DFT results

## pristine α-Al2O3(0001), Ta atom (bonded to 5 Cl, and to 3 O of the surface) of intact adsorbed TaCl5, coverage 0.73 per nm²
r2SCAN ΔSCF on r2SCAN+rVV10 geometries results
remark: not checked against measurements; less sure, as electrons probably drifted into a level that the hole pulls down; less sure for a transition metal in a compound
Ta 4f7/2 binding energy shift relative to Ta bonded to 5 Cl in gas-phase TaCl5: -1.43 eV
screening contribution to the Ta 4f7/2 binding energy shift with respect to Ta bound to 5 Cl atoms in gaseous TaCl5: -1.41 eV